Calculated properties

Formula; Symmetry; Case; Functional; Remark; Result
gaseous InCl(PH3); -; name: chloro(phosphine)indium; r2SCAN-D4//ωB97X-D3(BJ); not checked against measurements; "vertical IE 8.66 eV; IP_ad 8.13 eV; vertical electron affinity 0.38 eV; AEA 0.50 eV; VDE of the anion 0.58 eV"
wurtzite ZnO; P6_3mc; Rh_Zn center, μ_tot(q = +2) = 1 μB, μ_tot(q = +1) = 2 μB; HSE06; such barriers missed their lab check, and real ones can be far lower; "classical e⁻ capture barrier (CCD curve crossing, q_initial = +2) 0.13 eV; Marcus barrier for electron capture in charge state +2 0.16 eV; hole capture barrier Eb (classical, CCD, initial charge state q = +1) 0.01 eV; non-radiative hole-capture barrier by Marcus theory, starting from charge state +1 0.01 eV"
reaction Ru(C2H5)Cp(CO)* → RuCp(CO)* + C2H5* on Ru(10-11); -; -; harmonic transition-state theory on RPBE//rev-vdW-DF2; "the barrier may be far too high, as the path may not begin at the reactant's lowest pose; the path may not begin at the reactant's pose"; log10 of the site-normalized backward rate constant in s⁻¹ at unit coverages, 300 °C -3.3
free-standing (100) slab of monoclinic (P21/c) Hf0.5Zr0.5O2 with 7 cation layers; -; clean surfaces, Hf and Zr occupying alternate lattice planes; one-shot HSE06 on r2SCAN+rVV10 orbitals and geometries; "not checked against measurements; the k-mesh can miss a band edge"; "electron affinity (E_vac − bulk EC), higher-E_vac face 3.11 eV; bulk-referenced electron affinity (lower-vacuum-level side) 2.88 eV"
adsorbed Au monomer on Si(100)-(2×1) with one H at each end of every surface dimer; -; -; transition-state theory on HSE06//r2SCAN+rVV10; "the same calculation in r2SCAN+rVV10 missed its lab check on barriers; the prefactor is assumed, and may be tenfold off"; "rate constant k_hop(25 °C) per path, easiest direction 0.029 s⁻¹; rate constant k_hop(100 °C) per path, easiest direction 27 s⁻¹; rate constant k_hop(250 °C) per path, easiest direction 74000 s⁻¹; rate constant k_hop(400 °C) per path, easiest direction 6.3e+06 s⁻¹"
3C-SiC (F-43m) with Al on 6.25% of the C sites (3.0×10²¹ cm⁻³); -; periodic array of neutral dopants, at the undoped r2SCAN lattice, no spin-orbit coupling; r2SCAN; not checked against measurements; calculated energy gap of the pure host crystal 1.720 eV
cubic Ir; Fm-3m; Nb on Ir's site at the 1/2⟨110⟩ 60° dislocation, b = 1/2⟨110⟩, ξ ∥ ⟨110⟩, (111) glide plane, defect repeated periodically every 8.1 Å along the line; PBEsol; the same calculation in r2SCAN missed its lab check in other metals; defect–dislocation interaction energy, with attraction counted as positive 0.59 eV
biaxially strained (+1.5%) clean Si(001)-(2×1); -; "reaction P (second layer) + Si (top layer) → P (top layer) + Si (second layer) (direct exchange between the top two layers; the two bonded atoms swap places directly, with no adatom or vacancy to help), cell cross-section 2.44 nm² parallel to the surface"; transition-state theory on RPBE//r2SCAN+rVV10; "not checked against measurements; a bare dimer is flat rather than buckled in some state; a higher saddle may lie on the way; its electronic state is in doubt; on this stretched face a flat dimer may be lower"; "log10 of the rate constant in s⁻¹ at 400 °C 3.3; log10 of the rate constant in s⁻¹ at 600 °C 5.6; log10 of the rate constant in s⁻¹ at 800 °C 7.0; log10 of the rate constant in s⁻¹ at 1000 °C 8.0"
wurtzite AlN; P6_3mc; In_Al center, with 1 × 10²⁰ cm⁻³ of charge-neutral defects; PBEsol (partly with r2SCAN force constants) + T-matrix and Boltzmann transport; the same calculation in r2SCAN missed its lab check; "in-plane (⊥ c) lattice thermal conductivity at 300 K 127 W/mK; lattice thermal conductivity along the c axis at 300 K 129 W/mK"
zinc-blende SiGe; F-43m; Ga_i center, ordered alloy, at the energy minimum of the migration path; r2SCAN; not checked against measurements; one third of the trace of the isotropic elastic dipole tensor, Tr(P)/3, in the +1 charge state with the Fermi energy at the valence-band edge (positive if the defect expands the lattice) 9.4 eV
amorphous indium gallium zinc oxide with an atomic ratio of In:Ga:Zn = 1:1:2; -; quenched structure 2, no defects; HSE06 ΔSCF on r2SCAN geometries; "such values missed their lab check; a learned potential made the glass"; "change in the mean O 1s − In 3d binding energy difference relative to crystalline In2O3 0.18 eV; Δ(ΔBE) vs. crystalline β-Ga2O3 (mean O 1s BE minus mean Ga 2p BE) -0.26 eV; change in the mean O 1s − Zn 2p binding energy difference relative to crystalline ZnO -0.28 eV"
gas-phase dissociation MgHEt⁻ → MgEt + H⁻; -; -; ωB97M-V//ωB97X-D3(BJ); "not checked against measurements; the ion is at best metastable"; dissociation energy D_0 2.24 eV
clean (100)-oriented TiN surface; -; C atom (bonded to 2 H, O and C) of intact adsorbed EtOH, areal coverage of 0.86 per square nanometer; r2SCAN on r2SCAN+rVV10 geometries; -; ground-state Bader charge of C 0.49 e
gas-phase dissociative ionization e⁻ + BH(NMe2) → B(NMe2) + H⁺ + 2 e⁻; -; -; B2GP-PLYP-D3(BJ)//ωB97X-D3(BJ); not checked against measurements; thermochemical threshold Eth(0 K) 16.59 eV
ferroelectric orthorhombic HfO2; -; Va_Hf center, charge -1, spin 1/2, about C1 symmetry, nucleus: Hf with 7 O at 1.98 to 2.27 Å, 4.59 Å from the atom with the most spin; r2SCAN on HSE06 geometries; "the state is in doubt; the electron may be partly the host's own; the isotropic part lacks core polarization"; "¹⁷⁷Hf isotropic hyperfine parameter a_iso -0.36 MHz; ¹⁷⁷Hf anisotropic hyperfine parameter b (A∥ = a + 2b) 0.91 MHz"
clean Cu(100); -; ordered monolayer of the thiol C4H10S (R-SH → RS* + ½ H2, R = butyl), 4.51 molecules/nm², 2 per cell; rev-vdW-DF2; without the metal adatoms that real thiolates bind; "total number of gauche linkages in the tails 0 per cell; average number of bonds to the surface 3 per molecule; average length of the bonds between the molecule's sulfur and surface copper 2.31 Å"
m-ZrO2; -; Ge_Zr center, charge 0, atom: Zr with 7 O at 2.04 to 2.29 Å, 3.8 Å from the defect; HSE06 ΔSCF on r2SCAN geometries; such values missed their lab check, which had only other elements; EB(Zr 3d) − EB(Zr 3d, perfect crystal) 0.23 eV
orthorhombic MoI2; Cmce; -; optB88-vdW//rev-vdW-DF2; not checked against measurements; ΔHf(298 K) from Mo(s) and I2(g, 1 bar), harmonic approximation -0.660 eV atom⁻¹
the reaction SiHCl3* → SiCl3* + H* on Co/Si-terminated CoSi(100); -; -; RPBE//rev-vdW-DF2; "a pose with a barely broken bond is lower; it probably has a faster way to split; an earlier saddle may be higher; further bonds break past the saddle"; activation energy from the adsorbed reactant 0.04 eV
W(110)/P21/c-HfO2(001)/W(110) heterostructure in short circuit; -; 8 cation planes thick, clamped to the polar phase's lattice, twofold axis a along the polar phase's long axis, bcc W strained to fit the film, abrupt single-domain model; TASK on r2SCAN+rVV10 geometries; the same calculation in HSE06 missed its lab check; "two-interface average electron barrier Φe 1.78 eV; hole barrier height averaged over both interfaces 3.67 eV"
amorphous SiO2 with a surface concentration of 1.4 free –OH sites/nm²; -; etch step (*O)3SiF + H2O(g) → (*O)2SiF(OH) + *OH (H2O breaking the Si-O back bond), at the silicon atom that originally has one 1.58 Å Si-F bond and 1.62, 1.64 and 1.66 Å Si-O bonds, losing the 1.66 Å bond, 1.45 nm² per cell; HSE06-D3(BJ)//r2SCAN+rVV10 with a ωB97M-V cluster correction; "not checked against measurements; one patch of a glass that a learned potential made; one site of one small amorphous model; the surface is metastable, as it has a lower form"; "adsorption energy E_ads before reaction (negative = exothermic) -0.69 eV; E(product) − E(separated reactants) -1.67 eV"
cubic ZrN; Fm-3m; free-standing 0.92 nm thick (100) film, 4 monolayers; RPBE on rescaled r2SCAN geometries; not checked against measurements; "energy ΔE above the bulk crystalline phase (T = 0 K) 0.205 eV atom⁻¹; energy relative to bulk, normalised to the nominal surface area (T = 0 K) 1.23 J/m2"
low-density amorphous InGaZnO4 (4.75 g/cm³) with one O atom replaced by N; -; average over sites; HSE06; "a learned potential made the glass; not checked against measurements, and a related check on crystals missed; a single hole may be bound too weakly"; effective correlation energy U_eff 0.47 eV
cubic Rh; Fm-3m; Cr on Rh's site at the 1/2⟨110⟩ 60° dislocation, b = 1/2⟨110⟩, ξ ∥ ⟨110⟩, (111) glide plane, defect repeated periodically every 8.0 Å along the line; r2SCAN on PBEsol geometries; this method missed its lab check in other metals; defect–dislocation interaction energy, with attraction counted as positive 0.11 eV